Simulation summary

## reaction Mo(acac)3(g) + 9 HCOOH(g) → Mo(s) + 24 CO(g) + 39/2 H2(g), acac: acetylacetonate
ωB97M-V with measured sublimation enthalpies results
remark: this method missed its lab check
ΔH_rxn(298 K): 21.42 eV

## gas-phase formation of Ti(SiCl₃)Cl₃ and HCl from TiCl₄ and SiHCl₃ by silylation
transition-state theory with Eckart tunneling on r2SCAN-D4//ωB97X-D3(BJ) results
remark: not checked against measurements
log₁₀[k∞(100 °C)/(cm³ molec⁻¹ s⁻¹)]: -40.6
log₁₀[k∞(200 °C)/(cm³ molec⁻¹ s⁻¹)]: -35.0
log₁₀[k∞(300 °C)/(cm³ molec⁻¹ s⁻¹)]: -31.3
log₁₀[k∞(400 °C)/(cm³ molec⁻¹ s⁻¹)]: -28.7

## Ru(0001) (clean), band of the O-H stretch of OH bonded to three Ru (one mode per cell) at the reacting site after the step H2O → OH* + H* (H2O dissociates at a bond to H), A_cell = 1.0 nm²
DFT-PBEsol results
remark: such values missed their lab check in r2SCAN+rVV10; the product may have lower forms
band position (harmonic approximation): 3649 cm⁻¹

## In₂O₃ in the Ia-3 structure with 3.12% substitution of In by W (9.5×10²⁰ cm⁻³), neutral dopants periodically arranged on sites of symmetry 2 with 6-fold oxygen coordination, undoped lattice constants from r2SCAN, SOC omitted
DFT (r2SCAN) results
remark: not checked against measurements; another form is close in energy, and other methods may prefer it
mean energy of the lowest majority-spin W d level in the conduction band (above the valence band edge): 2.66 eV
bottom of the lowest majority-spin W d level in the conduction band (above the valence band edge): 2.59 eV
top of the lowest majority-spin W d level in the conduction band (above the valence band edge): 2.72 eV
occupation of the lowest majority-spin W d state in the CB: 100 %
share on W of the lowest majority-spin W d level in the conduction band: 67 %

## wz-Ga₀.₇₅Sc₀.₂₅N with a cation-site Gd concentration of 2.08%, zero pressure, one Ga₃₅Sc₁₂GdN₄₈ SQS, single-domain state
hybrid DFT (HSE06) results
remark: not checked against measurements
piezoelectric modulus e33: 1.51 C/m2
piezoelectric modulus e31: -0.49 C/m2
piezoelectric modulus e15: -0.27 C/m2
e31,f: -1.17 C/m2

## amorphous mixed oxide of indium, gallium and zinc in the atomic proportions 3:1:2, Zn atom (neighbours O at 1.90, 1.93, 1.98 and 2.00 Å; nearest metal In at 2.74 Å; 3.99 Å from the defect) at interstitial H (charge +1; as a hydroxyl; nearest metals In at 2.6 Å, In at 2.6 Å, In at 2.7 Å, Ga at 2.8 Å and Ga at 2.9 Å)
LAK on r2SCAN geometries results
remark: such values missed their lab check; a learned potential made the glass
⁶⁷Zn NQCC (C_Q): -20.1 MHz
quadrupolar asymmetry parameter ηQ: 0.31

## surface-bound NH₃ on the mixed Al/Rh-terminated (110) plane of RhAl, lateral cell area: 1.01 nm²
r2SCAN+rVV10//rev-vdW-DF2 results
remark: not checked against measurements
coverage-averaged adsorption energy at 1.0/nm², per adsorbate, negative when stable: -0.92 eV
coverage-averaged adsorption energy at 2.0/nm², per adsorbate, negative when stable: -0.98 eV
coverage-averaged adsorption energy at 3.0/nm², per adsorbate, negative when stable: -0.82 eV
coverage-averaged adsorption energy at 4.0/nm², per adsorbate, negative when stable: -0.74 eV
coverage-averaged adsorption energy at 4.9/nm², per adsorbate, negative when stable: -0.69 eV

## Co(0001) (clean surface), Mo atom (in ClMoO2; bonded to 2 O and Cl, and to 2 Co of the surface) of reacted MoO2Cl2 (split into ClMoO2 (on Co) and Cl (on Co)), adsorbate coverage of 1.19 per nm²
r2SCAN ΔSCF on r2SCAN+rVV10 geometries results
remark: not checked against measurements; other products may be lower; less sure for a transition metal in a compound
work-function-corrected Mo 3d5/2 BE shift (adsorbate-free surface Φ added) relative to Mo coordinated by 2 O and 2 Cl in gas-phase MoO₂Cl₂: -5.44 eV
Mo 3d5/2 core-level shift excluding final-state screening (vs. Mo coordinated to 2 O and 2 Cl in MoO₂Cl₂ gas, adsorbate-free substrate work function added): -1.44 eV
final-state (screening) part of the Mo 3d5/2 shift (relative to Mo bonded to 2 O and 2 Cl in gaseous MoO2Cl2, after adding the adsorbate-free surface's work function): -4.00 eV

## Si, Mg interstitial defect, charge state +2, free-carrier scattering neglected
r2SCAN + T-matrix and Boltzmann transport results
remark: this method missed its lab check on dopants that give free carriers
κL at 300 K with 1 × 10¹⁷ defects/cm³: 165 W/(m K)
κ_lat(300 K) at a defect concentration of 1×10¹⁸ cm⁻³: 164 W/(m K)
κph (T = 300 K, n_def = 1 × 10¹⁹ cm⁻³): 155 W/(m K)
κ_latt(300 K) at a defect concentration of 1×10²⁰ cm⁻³: 115 W/(m K)
lattice thermal conductivity at 300 K for a defect concentration of 1 × 10²¹ cm⁻³: 58.1 W/(m K)

## TiN (Fm3̄m, cubic), close-packed A-type ledge, whose riser is a square microfacet, on the (111) face (nitrogen termination), stepped (112) surface, terraces 6.9 Å across, non-reconstructed one-layer step, edge termination of second-lowest PBEsol formation energy with chemical potentials halfway between their limits, most undercoordinated atom Ti (3 neighbors), depleted in N by 1.3 atoms per repeat length relative to bulk and terraces
RPBE on rescaled PBEsol geometries results
remark: the same calculation in r2SCAN+rVV10 missed its lab check; a single point with large forces left, so relaxing it would change the energy; the unreconstructed terrace may be unstable against steps
ledge energy per edge period with μ at the mean of its pure-element bounds: -474 meV
step energy per unit length at chemical potentials midway between the pure-element limits: -156.5 meV/Å
step formation energy per period in the Ti-rich limit (μ_Ti of pure Ti): -2520 meV
step formation energy per period in the N-rich limit (μ_N of pure N): 1572 meV

## single gas-phase pair of neutral P and Ge atoms, CM-frame energies, classical scattering off the repulsive wall of the lowest electronic state found
scalar-relativistic Hartree-Fock results
remark: not checked against measurements
elastic momentum-transfer cross section Qm at 100 eV: 3.32 Å²
elastic momentum-transfer cross section Qm at 300 eV: 1.90 Å²
elastic momentum-transfer cross section Qm at 1000 eV: 0.978 Å²
elastic momentum-transfer cross section Qm at 3000 eV: 0.457 Å²

## a-In-Zn-O (cation ratio In:Zn = 1:1), 90 O atoms, pristine, quenched model 2
r2SCAN with semicore states results
remark: such values missed their lab check; a learned potential made the glass
average absolute nuclear quadrupole coupling constant C_Q of ¹⁷O across all sites: 2.66 MHz
¹⁷O QCC C_Q (mean magnitude over the 15 oxygen atoms coordinated to 3 metal centers): 4.56 MHz
¹⁷O QCC C_Q (mean magnitude over the 75 oxygen atoms coordinated to 4 metal centers): 2.28 MHz

## aqueous conversion of [Cd(C3H3N2)(H2O)5]⁺ (octahedral, singlet, ligand bound by 1 ring N) to [Cd(C3H3N2)(H2O)4]⁺ (trigonal bipyramidal, singlet, ligand bound by 1 ring N), balanced by liquid water; ligand, in any protonation state: pyrazole
LC-ωPBE-D3(BJ)/SMD//B3LYP-D4 with no outer waters results
remark: not checked against measurements
standard free energy change ΔG° at 25 °C: 0.6 kJ mol⁻¹

## cubic Y₂O₃, Mo interstitial defect
hybrid DFT (HSE06) results
remark: a lower state may be missing; less sure for a partly filled d or f shell; the host's gap may be too narrow; this method missed its lab check
double donor level (2+/1+) above Ev: 3.24 eV
double donor level (2+/1+) below Ec: 2.42 eV
donor level (1+/0) above Ev: 4.26 eV
donor level (1+/0) below Ec: 1.39 eV

## gas-phase ion-pair formation e⁻ + BMe2Cl → BMe2⁺ + Cl⁻ + e⁻
r2SCAN-D4//ωB97X-D3(BJ) results
remark: not checked against measurements
thermochemical reaction threshold ΔE(0 K): 7.76 eV

## amorphous InGaZnO4 (cooled at 270 K/ps), Zn atom (bonded to 4 O; 3.92 Å from the defect) at interstitial H (charge -1; as H on metal; nearest metals Zn at 1.6 Å, In at 1.9 Å, Zn at 2.9 Å, In at 3.1 Å and Ga at 3.2 Å)
DFT (r2SCAN) results
remark: not checked against measurements; a learned potential made the glass; usually not the lowest form at this charge; without the cell's charged background, about 0.2 eV higher per unit of positive charge; with the core hole its sign may differ
initial-state Zn 1s binding energy relative to the average for zinc in the defect-free film: 0.09 eV
initial-state chemical shift of the Zn 1s XPS binding energy from the same atom's defect-free value: -0.10 eV

## amorphous SiO₂ with a surface Si-CH₃ density of 4.1 nm⁻², Cl atom (bonded to Zr; Cl-Zr 2.34 Å; one of 2 alike) of intact adsorbed ZrCl4, adsorbate coverage of 0.69 per nm²
r2SCAN ΔSCF on r2SCAN+rVV10 geometries results
remark: its lab check passed, but had no case like this; one small patch, and a learned potential made the glass; at best metastable, as a reacted form is lower
Cl 2p3/2 binding energy (referenced to the vacuum level of the adsorbate-free surface, calibrated to one measured line): 203.66 eV

## fluorinated monoclinic HfO2(-111), with 18.3 F per nm², ligand transfer F* + AlCl(CH3)2 → CH3* + AlFCl(CH3), which hands CH3 to a top Hf atom (originally bonded to 5 F and 3 O; already with 2 CH3 in place of as many F), 1.31 nm² cell
transition-state theory on r2SCAN+rVV10 results
remark: this method missed its lab check on barriers; a higher saddle may lie on the way; a surface atom is also pulled from its site; the barrier may be largely the molecule's release from another site; the products lie above the transition state; the starting surface has a lower form; the surface is metastable, as it has a lower form
log10 of the reaction rate per free site (s⁻¹) from the gas at 1 Torr and 250 °C: -2.2
log10 of the reaction rate per free site (s⁻¹) from the gas at 1 Torr and 350 °C: -2.0
lg(k/s⁻¹) at 150 °C, reactant already adsorbed: -5.6
lg(k/s⁻¹) at 250 °C, reactant already adsorbed: -2.2
lg(k/s⁻¹) at 350 °C, reactant already adsorbed: 0.1

## fluorinated α-Al2O3(0001), with 15.3 bridging F per nm², recoil ejection of F from the surface, single trajectory, topmost F bonded to 2 Al atoms of the slab and given 9.357 eV of kinetic energy along the outward normal, 1.37 nm² supercell, T = 0 K
r2SCAN molecular dynamics results
height gained by the fluorine atom after 5.65 fs: 0.54 Å
height gained by the fluorine atom after 11.98 fs: 1.07 Å
height gained by the fluorine atom after 18.1 fs: 1.51 Å
height gained by the fluorine atom after 26.81 fs: 2.03 Å
height gained by the fluorine atom after 37.33 fs: 2.55 Å
height gained by the fluorine atom after 49.78 fs: 3.06 Å

## the gas-phase dissociative electron attachment e⁻ + SiF4(thf) → SiF4⁻ + THF, thf: tetrahydrofuran
ωB97M-V//ωB97X-D3(BJ) results
remark: not checked against measurements
thermochemical reaction threshold ΔE(0 K): 0.64 eV

## GaN, Fe interstitial defect
r2SCAN with HSE06 band edges results
remark: a lower state may be missing; less sure for a partly filled d or f shell; an unsure finite-size correction; the host's gap may be too narrow
triple donor level (3+/2+) above Ev: 0.41 eV
triple donor level (3+/2+) below Ec: 2.80 eV

## gaseous trimethylaluminium (AlMe3), Al atom (bonded to 3 C), isolated molecule
RPBE ΔSCF on r2SCAN+rVV10 geometries results
remark: its lab check passed, but lacked some of these elements
Al 2p3/2 CLS relative to Al coordinated to 3 Cl in an isolated AlCl₃ molecule: -3.11 eV

## a-Ta₂O₅ (4.7 OH/nm²), bis(ethylcyclopentadienyl)ruthenium adsorbed on a full inhibitor layer of butylphosphonic acid (bound by BuPO3H2 + OH* → PC4H10O3* + H2O; 4.7 per nm²), less one molecule per cell,, slab cell with a surface area of 1.27 nm²
rev-vdW-DF2//r2SCAN+rVV10 results
remark: not checked against measurements; one patch of a glass that a learned potential made; the reference layer relaxed to a lower form; the slab has a lower form
molecular adsorption energy, E(surface + molecule) − E(surface) − E(molecule): -0.68 eV

## gaseous BCl3(NMe3), name: trichloro(trimethylamine)boron
PBE0-D3(BJ)//ωB97X-D3(BJ) results
remark: not checked against measurements; the ion is at best metastable
vertical photodetachment energy of the anion (loosely associated fragments): 1.96 eV